r²SCAN predicts that tetragonal Ba1 Co1 Ga1 Zn2 (No. 123) (remark: metallic, and in good metals electrons carry most of the heat) has a ratio of bulk to shear moduli (K/G) of 1.63, a v$_{l}$ of 4.28 km/s, a speed of sound (transverse waves) of 2.48 km/s, a Debye velocity of 2.75 km/s, a T$_{D}$ of 297 K and a minimum lattice thermal conductivity κ$_{min}$ of 0.68 W m⁻¹ K⁻¹. r²SCAN predicts that tetragonal Ge1 O5 Sr3 (No. 130) has a ratio of bulk to shear moduli (K/G) of 1.26, a v$_{l}$ of 4.72 km/s, a speed of sound (transverse waves) of 2.93 km/s, a Debye velocity of 3.23 km/s, a T$_{D}$ of 386 K and a minimum lattice thermal conductivity κ$_{min}$ of 0.95 W m⁻¹ K⁻¹. r²SCAN gives tetragonal Al8 Cu4 Th1 (No. 139) (remark: metallic, and in good metals electrons carry most of the heat) a ratio of bulk to shear moduli (K/G) of 1.86, a v$_{l}$ of 5.82 km/s, a speed of sound (transverse waves) of 3.26 km/s, a Debye velocity of 3.63 km/s, a T$_{D}$ of 434 K and a minimum lattice thermal conductivity κ$_{min}$ of 1.1 W m⁻¹ K⁻¹. r²SCAN gives tetragonal B2 Co8 Ni1 Si4 (No. 121) (remark: metallic, and in good metals electrons carry most of the heat) a ratio of bulk to shear moduli (K/G) of 2.03, a v$_{l}$ of 7.20 km/s, a speed of sound (transverse waves) of 3.93 km/s, a Debye velocity of 4.38 km/s, a T$_{D}$ of 605 K and a minimum lattice thermal conductivity κ$_{min}$ of 1.8 W m⁻¹ K⁻¹. r²SCAN predicts that orthorhombic Ga1 Ta1 V1 (No. 74) (remark: metallic, and in good metals electrons carry most of the heat) has a ratio of bulk to shear moduli (K/G) of 1.61, a v$_{l}$ of 5.44 km/s, a speed of sound (transverse waves) of 3.17 km/s, a Debye velocity of 3.52 km/s, a T$_{D}$ of 423 K and a minimum lattice thermal conductivity κ$_{min}$ of 1.1 W m⁻¹ K⁻¹. r²SCAN predicts that orthorhombic Co5 Ga1 Mn6 (No. 65) (remark: metallic, and in good metals electrons carry most of the heat) has a ratio of bulk to shear moduli (K/G) of 1.52, a v$_{l}$ of 6.04 km/s, a speed of sound (transverse waves) of 3.57 km/s, a Debye velocity of 3.96 km/s, a T$_{D}$ of 511 K and a minimum lattice thermal conductivity κ$_{min}$ of 1.4 W m⁻¹ K⁻¹. r²SCAN gives monoclinic Ca2 In1 O6 Ru1 (No. 14) a ratio of bulk to shear moduli (K/G) of 2.15, a v$_{l}$ of 7.03 km/s, a speed of sound (transverse waves) of 3.77 km/s, a Debye velocity of 4.21 km/s, a T$_{D}$ of 545 K and a minimum lattice thermal conductivity κ$_{min}$ of 1.5 W m⁻¹ K⁻¹. r²SCAN predicts that tetragonal Mo1 Pt3 Rh4 (No. 139) (remark: metallic, and in good metals electrons carry most of the heat) has a ratio of bulk to shear moduli (K/G) of 2.10, a v$_{l}$ of 5.38 km/s, a speed of sound (transverse waves) of 2.91 km/s, a Debye velocity of 3.24 km/s, a T$_{D}$ of 396 K and a minimum lattice thermal conductivity κ$_{min}$ of 1.0 W m⁻¹ K⁻¹. r2SCAN+rVV10 gives triclinic C$_{10}$H$_{15}$N$_{3}$OS (No. 2) a ratio of bulk to shear moduli (K/G) of 1.81, a v$_{l}$ of 3.98 km/s, a speed of sound (transverse waves) of 2.25 km/s, a Debye velocity of 2.50 km/s, a T$_{D}$ of 356 K and a minimum lattice thermal conductivity κ$_{min}$ of 1.1 W m⁻¹ K⁻¹. r²SCAN gives RbSO2F (P2_1/m) a ratio of bulk to shear moduli (K/G) of 1.96, a v$_{l}$ of 3.20 km/s, a speed of sound (transverse waves) of 1.76 km/s, a Debye velocity of 1.97 km/s, a T$_{D}$ of 219 K and a minimum lattice thermal conductivity κ$_{min}$ of 0.52 W m⁻¹ K⁻¹. r2SCAN+U gives orthorhombic magnesium manganite (MgMn$_{2}$O$_{4}$) (No. 74) a ratio of bulk to shear moduli (K/G) of 2.54, a v$_{l}$ of 7.47 km/s, a speed of sound (transverse waves) of 3.80 km/s, a Debye velocity of 4.26 km/s, a T$_{D}$ of 576 K and a minimum lattice thermal conductivity κ$_{min}$ of 1.7 W m⁻¹ K⁻¹. r²SCAN gives hexagonal Ge4 Ni6 Sr1 (No. 187) (remark: metallic, and in good metals electrons carry most of the heat) a ratio of bulk to shear moduli (K/G) of 2.56, a v$_{l}$ of 5.26 km/s, a speed of sound (transverse waves) of 2.67 km/s, a Debye velocity of 2.99 km/s, a T$_{D}$ of 370 K and a minimum lattice thermal conductivity κ$_{min}$ of 1.0 W m⁻¹ K⁻¹. r²SCAN predicts that hexagonal Al13 Pt9 Sr4 (No. 187) (remark: metallic, and in good metals electrons carry most of the heat) has a ratio of bulk to shear moduli (K/G) of 2.67, a v$_{l}$ of 4.50 km/s, a speed of sound (transverse waves) of 2.25 km/s, a Debye velocity of 2.52 km/s, a T$_{D}$ of 283 K and a minimum lattice thermal conductivity κ$_{min}$ of 0.71 W m⁻¹ K⁻¹. r2SCAN+U predicts that triclinic Co2 Cr1 O24 P6 V3 (No. 1) has a ratio of bulk to shear moduli (K/G) of 2.99, a v$_{l}$ of 7.93 km/s, a speed of sound (transverse waves) of 3.81 km/s, a Debye velocity of 4.29 km/s, a T$_{D}$ of 560 K and a minimum lattice thermal conductivity κ$_{min}$ of 1.7 W m⁻¹ K⁻¹. r²SCAN gives tetragonal C1 Mn6 N1 Zn2 (No. 123) (remark: metallic, and in good metals electrons carry most of the heat) a ratio of bulk to shear moduli (K/G) of 1.49, a v$_{l}$ of 5.89 km/s, a speed of sound (transverse waves) of 3.51 km/s, a Debye velocity of 3.88 km/s, a T$_{D}$ of 498 K and a minimum lattice thermal conductivity κ$_{min}$ of 1.3 W m⁻¹ K⁻¹. r2SCAN+U gives manganochromite (manganese chromite) a ratio of bulk to shear moduli (K/G) of 2.64, a v$_{l}$ of 7.58 km/s, a speed of sound (transverse waves) of 3.80 km/s, a Debye velocity of 4.26 km/s, a T$_{D}$ of 574 K and a minimum lattice thermal conductivity κ$_{min}$ of 1.7 W m⁻¹ K⁻¹. r2SCAN+rVV10 predicts that monoclinic Cu1 O3 S1 (No. 12) has a ratio of bulk to shear moduli (K/G) of 2.00, a v$_{l}$ of 3.83 km/s, a speed of sound (transverse waves) of 2.10 km/s, a Debye velocity of 2.34 km/s, a T$_{D}$ of 295 K and a minimum lattice thermal conductivity κ$_{min}$ of 0.80 W m⁻¹ K⁻¹. r2SCAN+U predicts that monoclinic Co5 Mn3 O16 (No. 8) has a ratio of bulk to shear moduli (K/G) of 1.78, a v$_{l}$ of 7.29 km/s, a speed of sound (transverse waves) of 4.13 km/s, a Debye velocity of 4.59 km/s, a T$_{D}$ of 643 K and a minimum lattice thermal conductivity κ$_{min}$ of 1.9 W m⁻¹ K⁻¹. r²SCAN predicts that tetragonal Ag3 Ca1 Y2 (No. 123) (remark: metallic, and in good metals electrons carry most of the heat) has a ratio of bulk to shear moduli (K/G) of 2.25, a v$_{l}$ of 3.86 km/s, a speed of sound (transverse waves) of 2.04 km/s, a Debye velocity of 2.28 km/s, a T$_{D}$ of 234 K and a minimum lattice thermal conductivity κ$_{min}$ of 0.53 W m⁻¹ K⁻¹. r²SCAN predicts that hexagonal Pd3 Sn2 Y1 (No. 194) (remark: metallic, and in good metals electrons carry most of the heat) has a ratio of bulk to shear moduli (K/G) of 3.07, a v$_{l}$ of 4.27 km/s, a speed of sound (transverse waves) of 2.03 km/s, a Debye velocity of 2.29 km/s, a T$_{D}$ of 254 K and a minimum lattice thermal conductivity κ$_{min}$ of 0.64 W m⁻¹ K⁻¹. r²SCAN predicts that La2Ag4Al5 (Immm) (remark: metallic, and in good metals electrons carry most of the heat) has a ratio of bulk to shear moduli (K/G) of 1.86, a v$_{l}$ of 4.72 km/s, a speed of sound (transverse waves) of 2.64 km/s, a Debye velocity of 2.94 km/s, a T$_{D}$ of 316 K and a minimum lattice thermal conductivity κ$_{min}$ of 0.73 W m⁻¹ K⁻¹. r2SCAN+rVV10 gives monoclinic F8 In1 Pd2 (No. 12) (remark: metallic, and in good metals electrons carry most of the heat) a ratio of bulk to shear moduli (K/G) of 2.76, a v$_{l}$ of 3.91 km/s, a speed of sound (transverse waves) of 1.93 km/s, a Debye velocity of 2.17 km/s, a T$_{D}$ of 273 K and a minimum lattice thermal conductivity κ$_{min}$ of 0.77 W m⁻¹ K⁻¹. r²SCAN predicts that tetragonal ordered Hf$_{0.875}$Zr$_{0.125}$O$_{2}$ (No. 119) has a ratio of bulk to shear moduli (K/G) of 3.11, a v$_{l}$ of 5.36 km/s, a speed of sound (transverse waves) of 2.54 km/s, a Debye velocity of 2.86 km/s, a T$_{D}$ of 382 K and a minimum lattice thermal conductivity κ$_{min}$ of 1.2 W m⁻¹ K⁻¹. r2SCAN+U predicts that trigonal Mn2 O9 Sr3 Ta1 (No. 164) has a ratio of bulk to shear moduli (K/G) of 1.61, a v$_{l}$ of 7.05 km/s, a speed of sound (transverse waves) of 4.10 km/s, a Debye velocity of 4.55 km/s, a T$_{D}$ of 592 K and a minimum lattice thermal conductivity κ$_{min}$ of 1.6 W m⁻¹ K⁻¹. r²SCAN predicts that beta-Mn-type Mo$_{3}$Co$_{2}$N (remark: metallic, and in good metals electrons carry most of the heat) has a ratio of bulk to shear moduli (K/G) of 2.88, a v$_{l}$ of 6.55 km/s, a speed of sound (transverse waves) of 3.19 km/s, a Debye velocity of 3.58 km/s, a T$_{D}$ of 464 K and a minimum lattice thermal conductivity κ$_{min}$ of 1.4 W m⁻¹ K⁻¹. r²SCAN predicts that tetragonal Ag1 Ca2 F8 La1 (No. 139) has a ratio of bulk to shear moduli (K/G) of 2.58, a v$_{l}$ of 5.26 km/s, a speed of sound (transverse waves) of 2.66 km/s, a Debye velocity of 2.98 km/s, a T$_{D}$ of 363 K and a minimum lattice thermal conductivity κ$_{min}$ of 0.98 W m⁻¹ K⁻¹. r²SCAN gives orthorhombic Hf1 Ni6 Sc5 (No. 71) (remark: metallic, and in good metals electrons carry most of the heat) a ratio of bulk to shear moduli (K/G) of 2.46, a v$_{l}$ of 5.31 km/s, a speed of sound (transverse waves) of 2.72 km/s, a Debye velocity of 3.05 km/s, a T$_{D}$ of 363 K and a minimum lattice thermal conductivity κ$_{min}$ of 0.96 W m⁻¹ K⁻¹. r²SCAN gives orthorhombic Al1 O8 Ru1 Sr4 (No. 65) a ratio of bulk to shear moduli (K/G) of 1.71, a v$_{l}$ of 6.62 km/s, a speed of sound (transverse waves) of 3.79 km/s, a Debye velocity of 4.21 km/s, a T$_{D}$ of 531 K and a minimum lattice thermal conductivity κ$_{min}$ of 1.4 W m⁻¹ K⁻¹. r²SCAN predicts that hexagonal ordered CaCuSb$_{0.5}$As$_{0.5}$ (No. 187) has a ratio of bulk to shear moduli (K/G) of 1.52, a v$_{l}$ of 4.81 km/s, a speed of sound (transverse waves) of 2.85 km/s, a Debye velocity of 3.15 km/s, a T$_{D}$ of 337 K and a minimum lattice thermal conductivity κ$_{min}$ of 0.75 W m⁻¹ K⁻¹. r²SCAN gives LiNbO3-type ZnSnO3 (R3c) a ratio of bulk to shear moduli (K/G) of 2.31, a v$_{l}$ of 6.69 km/s, a speed of sound (transverse waves) of 3.50 km/s, a Debye velocity of 3.92 km/s, a T$_{D}$ of 521 K and a minimum lattice thermal conductivity κ$_{min}$ of 1.5 W m⁻¹ K⁻¹. r²SCAN predicts that tetragonal Pd1 Sn5 (No. 140) (remark: metallic, and in good metals electrons carry most of the heat) has a ratio of bulk to shear moduli (K/G) of 4.32, a v$_{l}$ of 3.12 km/s, a speed of sound (transverse waves) of 1.31 km/s, a Debye velocity of 1.48 km/s, a T$_{D}$ of 150 K and a minimum lattice thermal conductivity κ$_{min}$ of 0.37 W m⁻¹ K⁻¹. r²SCAN predicts that Ni2RuSe4 (P-1) (remark: metallic, and in good metals electrons carry most of the heat) has a ratio of bulk to shear moduli (K/G) of 1.93, a v$_{l}$ of 4.86 km/s, a speed of sound (transverse waves) of 2.69 km/s, a Debye velocity of 3.00 km/s, a T$_{D}$ of 346 K and a minimum lattice thermal conductivity κ$_{min}$ of 0.85 W m⁻¹ K⁻¹.